compound	space group	case	functional	remark	result
WSi2	I4/mmm	interstitial H	PBEsol + defect scattering theory	not checked against measurements; only the initial slope, as a whole at.% may add far less; may not be converged with the cell's size	orientationally averaged specific residual resistivity (dilute limit) 5.53 μΩ cm per at.%
amorphous InGaZnO4	-	Ga atom (with a share of the trapped electrons; neighbours O at 1.94, 2.00, 2.01 and 2.25 Å; nearest metal Ga at 3.10 Å; 1.8 Å from the defect) at an O vacancy (charge 0; the missing O was bonded to 1 In, 1 Ga and 1 Zn; nearest metals Ga at 1.8 Å, In at 2.1 Å, Zn at 2.4 Å, Ga at 2.8 Å and Ga at 3.2 Å)	r²SCAN	a learned potential made the glass; it may ionize in a larger cell	Δn_s in the atomic sphere relative to the same atom without the defect 0.14
AlH2(acac) adsorbed on Al-terminated RuAl(100)	-	acac: acetylacetonate	detailed balance with unit sticking on r²SCAN+rVV10//rev-vdW-DF2	the same calculation in rev-vdW-DF2 missed its lab check on binding energies	log10 of the desorption rate constant in s⁻¹ at 200 °C -11.8; log10 of the desorption rate constant in s⁻¹ at 300 °C -6.1; log10 of the desorption rate constant in s⁻¹ at 400 °C -2.2
V_O with 2 added H near the a-Al2O3/a-InGaZnO4 interface	-	0.4 Å deep in a-Al2O3, measured from interface 2	HSE06	one site in one model; one charge is only metastable; the passivant doesn't stay bonded at the defect; includes a wider rearrangement of the stack; an unsure charge correction; this method missed its lab check	+4/+2 trap level above the valence band edge of amorphous InGaZnO4 2.87 eV
gaseous GeMe2(vinyl)⁺	-	singlet, cation of: dimethyl(vinyl)germanium	ωB97X-D3(BJ)	-	distance from the Ge centre to the nearest ligand C atom 1.879 Å; longest center-to-ligand Ge–C distance 1.907 Å; smallest C–Ge–C bond angle 119 degrees; maximum C-Ge-C angle 121 degrees
Si2Cl6 adsorbed on bare Ge(100), with buckled dimers (p(2×2))	-	coverage 0.78 per nm², reacted: split into Si2Cl5 (on Ge) and Cl (on Ge), 1 Si-Cl bond opened	RPBE-D3//r²SCAN+rVV10	the same calculation in r2SCAN+rVV10 missed its lab check; other products may be lower	ΔE_ads, reactive, from the gas phase (exothermic < 0) -1.64 eV
Hf0.5Zr0.5O2 with the monoclinic P21/c structure, Sc acceptors on 6.25% of the cation sublattice, O-site vacancies (1.56%) providing charge compensation	-	coherent with the (111) plane of the polar phase at +2% biaxial strain, in its own most stable orientation, one SQS supercell (Hf15Zr15Sc2O63)	r²SCAN	not checked against measurements	ΔE vs. polar Pca21 film -12.6 meV per formula unit
gas-phase reaction MoO2Cl2 + C6H5OH → MoO2(OC6H5)Cl + HCl	-	second reactant: a molecular model of a phenolic hydroxyl; surface modeled: an oxidised carbon mask, or a resist	CCSD(T)//ωB97X-D3(BJ)	not checked against measurements	ΔH_rxn at 298 K 9.8 kJ/mol
one Ta atom on free-standing monolayer 1H-TaS2 with one Ta vacancy	-	-	RPBE on rev-vdW-DF2 geometries	the same calculation in r2SCAN+rVV10 missed its lab check	E_b at the lowest-energy site, relative to the free atom (positive = bound) 12.84 eV; most favorable site energy, adatom on the perfect sheet as reference -6.46 eV
HfO2:Sn (polar orthorhombic, Pca2_1) with Sn on 6.25% of cation sites and 1.56% of O sites vacant, the vacancies uncompensated	-	zero stress, one Hf30Sn2O63 SQS supercell, coherent switching, oxygen moving across the cation planes, Pbcm pathway	HSE06 on r²SCAN+rVV10 geometries	-	computed band gap E_g (at the transition state) 3.90 eV
amorphous In-Ga-Zn oxide (In:Ga:Zn = 4:2:3)	-	O atom (bonded to 3 In and 1 Zn; 1.89 Å from the defect) at interstitial H (charge +1; as a hydroxyl; nearest metals Zn at 2.4 Å, In at 2.4 Å, In at 2.7 Å, In at 2.8 Å and In at 3.0 Å)	r²SCAN	such values missed their lab check; a learned potential made the glass	C_Q(¹⁷O) -2.24 MHz; electric field gradient asymmetry parameter 0.89
amorphous In-Zn oxide (In:Zn = 1:2)	-	O atom (bonded to 3 In and 1 Zn; to 2 In and 2 Zn without the defect; 2.35 Å from the defect) at an O vacancy (charge +2; the missing O was bonded to 4 In; nearest metals In at 2.4 Å, In at 2.4 Å, In at 2.5 Å, In at 2.7 Å and Zn at 3.0 Å)	r²SCAN	not checked against measurements; a learned potential made the glass; the structure isn't a minimum in HSE06; without the cell's charged background, about 0.2 eV higher per unit of positive charge; with the core hole its sign may differ	initial-state O 1s binding energy relative to the average for oxygen in the defect-free film 0.36 eV; O 1s binding energy shift without final-state effects, relative to the same atom in the absence of the defect 0.03 eV